We ran DFT-PBEsol on lead hafnium titanium oxide (Pb2HfTiO6) (R3) (in the unit cell of Pb2HfZrO6) and found that its lowest optical phonon at the zone centre (negative if imaginary) is 79.51 cm⁻¹, its mean electronic relative permittivity is 5.634 and its long-wavelength refractive index (mean over directions) is 2.374. We ran MACE-MPA-0 (machine-learned potential) on Ru2Pt3Ag (P4/mmm) and found that its lowest optical phonon at the zone centre (negative if imaginary) is 60.54 cm⁻¹. We ran DFT-PBEsol on GaSb2BP4 (Pm) and found that its formation energy is -0.01 eV per atom. We ran DFT-PBEsol on gallium aluminum phosphide (GaAl2P3) (Imm2) (remark: without LO-TO splitting) and found that its highest zone-center phonon is 440 cm⁻¹. When ruthenium arsenide (Ru3As2) (P-3m1) is calculated with DFT (LDA), the density of states within about 0.2 eV of the Fermi level is 0.643 states/eV per atom. When Li2Ga2S3Se (C2) (shear strain of +6.75% between the [001] and [010] directions) is calculated with DFT-r2SCAN, the lowest optical phonon at the zone centre (negative if imaginary) is 98.22 cm⁻¹, the mean electronic relative permittivity is 4.791 and the long-wavelength refractive index (mean over directions) is 2.189. We ran PET-OMat-S (machine-learned potential) on the Mn-Co-Sn compound MnCo2Sn (Fm-3m) (remark: without LO-TO splitting) and found that its highest zone-center phonon is 241 cm⁻¹. When Rb2SiCl6 (Fm-3m) is calculated with DFT-PBEsol (remark: without LO-TO splitting), the highest zone-center phonon is 414 cm⁻¹. When Ga3BP4 (R3m) (+2% strain along the [0001] axis, no transverse cell relaxation) is calculated with DFT-HSE06, the calculated smallest direct gap is 1.616 eV. When the La-Y-Rh compound LaYRh2 (Pm) is calculated with MACE-MPA-0 (machine-learned potential), the highest zone-centre vibration of the computed cell is 150.3 cm⁻¹ and the energy of mixing from LaRh and YRh in the Cmcm structure is 4.324 meV/atom. We ran DFT-HSE06 on Ge3Sn2C3 (Fmm2) and found that its volume is 16.3 Å³ per atom. We ran vdW-DF3-opt1 on the Hf-Rh-Pt-Mg compound HfRhPtMg (I-4m2) and found that its density of states within about 0.2 eV of the Fermi level is 0.354 states/eV per atom and its mean Fermi velocity is 6.019 10⁵ m/s. We ran r²SCAN+rVV10 on Zr3S4Se2 (P3m1) and found that its formation energy is -1.78 eV per atom. We ran DFT-r2SCAN on BaPbSe2 (P4/mmm) and found that its lowest optical phonon at the zone centre (negative if imaginary) is -71.99 cm⁻¹, its mean electronic relative permittivity is 9.690 and its long-wavelength refractive index (mean over directions) is 3.113. When chromium iron cobalt silicide (CrFeCoSi) (F-43m) is calculated with PET-OMat-S (machine-learned potential) (remark: without LO-TO splitting), the highest zone-center phonon is 322 cm⁻¹. We ran DFT-HSE06 on Zn3CdSb8 (P1) and found that its mean distance from Cd to its 4 nearest neighbours is 2.815 Å. We ran DFT-HSE06 on the W-Ir-Ru compound W2IrRu (I4/mmm) and found that its elastic Debye temperature is 421.4 K. When SbAlSe3 (R3m) is calculated with r²SCAN+D3(BJ), the volume is 24.0 Å³ per atom. We ran MS2 on the Sc-Zr-Ru-Pt compound ScZrRuPt (F-43m) ((001) biaxial strain, ε = +1%) and found that its volume is 17.3 Å³ per atom. When yttrium scandium vanadium oxide (YScV2O8) (I-4) is calculated with DFT-PBEsol, the formation energy is -3.02 eV per atom. We ran DFT-HSE06 on cobalt aluminum silicide (Co2Al2Si) (P-3m1) (under uniaxial strain of -2% in the [0001] direction) and found that its volume is 12.4 Å³ per atom. When BaCO3 (R3m) (biaxially strained by +1% in the (0001) plane, cell otherwise fixed) is calculated with WC, the calculated smallest direct gap is 4.710 eV. We ran MACE-MPA-0+D3(BJ) (machine-learned potential) on K3Al2GaSb3H3 (Cm) and found that its shear modulus (Hill average) is 14.34 GPa, its Young's modulus (Hill average) is 36.51 GPa, its highest zone-centre vibration of the computed cell is 1531 cm⁻¹, its energy of mixing from KAlSbH and KGaSbH in the R3m structure is 2.350 meV/atom, its Poisson's ratio (Hill average) is 0.273 and its longitudinal speed of sound in a polycrystal is 3.684 km/s. When cesium barium manganese bromide (Cs2BaMnBr6) (P-3m1) (in the unit cell of Cs2SrMnBr6) is calculated with DFT-r2SCAN (remark: without LO-TO splitting), the highest zone-center phonon is 193 cm⁻¹. We ran PET-OMat-S (machine-learned potential) on Cd3Zn2SeTe4 (R3m) and found that its shear modulus (Hill average) is 15.76 GPa, its Young's modulus (Hill average) is 41.60 GPa, its elastic constant C11 is 62.09 GPa, its elastic constant C12 is 27.45 GPa, its elastic constant C13 is 23.88 GPa and its elastic constant C33 is 71.57 GPa. We ran PET-OMat-S (machine-learned potential) on the Mg-Zr-Cu compound Mg2ZrCu (I4/mmm) and found that its elastic constant C44 is 47.50 GPa, its Poisson's ratio (Hill average) is 0.273, its longitudinal speed of sound in a polycrystal is 5.096 km/s, its transverse speed of sound in a polycrystal is 2.846 km/s and its elastic Debye temperature is 352.0 K. We ran SevenNet-l3i5 (machine-learned potential) on the Hf-Ta-Nb-Au compound HfTaNbAu (F-43m) and found that its elastic constant C11 is 147.8 GPa, its elastic constant C12 is 150.4 GPa and its elastic constant C44 is 48.47 GPa. We ran DFT-r2SCAN on BeZnSTe (R3m) and found that its calculated smallest direct gap is 1.427 eV. When magnesium tantalum oxide (Mg2TaO3) (P-3m1) is calculated with DFT-PBEsol, the density is 7.941 g/cm³, the mean distance to the nearest neighbour is 2.096 Å, the lattice constant a is 2.897 Å, the lattice constant c is 7.985 Å and the mean distance from the Ta site to its 6 nearest neighbours is 2.297 Å. When In6PAs5 (C222) is calculated with DFT-r2SCAN (remark: without LO-TO splitting), the highest zone-center phonon is 305 cm⁻¹. We ran HSEsol on AlInGa4P2As4 (C222) and found that its volume is 22.3 Å³ per atom. We ran HSEsol on the Hf-Nb-Pt compound Hf2NbPt (Fm-3m) and found that its density of states within about 0.2 eV of the Fermi level is 0.962 states/eV per atom and its mean Fermi velocity is 3.542 10⁵ m/s.